Calculated properties

Pb3O4 (P42/mbc), Hf substituting for Pb (6-fold site), 1 in 12 / PBEsol (remark: doubtful: two programs disagree under PBEsol) / substitution energy E_sub: -7.33 eV
tetragonal GeHf4Sn (P4/mcc), (101)-oriented surface, slab thickness = 4.2 Å / HSE06 (remark: doubtful: it includes the strain energy of another functional's geometry) / surface energy γ: 1.83 J m-2
tetragonal Ge2NY4 (I4/mmm), (001)-oriented surface, slab thickness = 22.6 Å / optB88-vdW / work function: 2.91 eV
rhombohedral STeY2 (R3m), (11-20)-oriented surface, slab thickness = 9.9 Å / r²SCAN+rVV10 / calculated bandgap energy: 0.00 eV